| Compound | Space group | System | Functional | Mean atomic volume [Å^3/atom] |
|---|---|---|---|---|
| SrAgSi$_{3}$ | I4mm | -1.2% biaxial strain in the (110) plane | r2SCAN-L | 19.7 |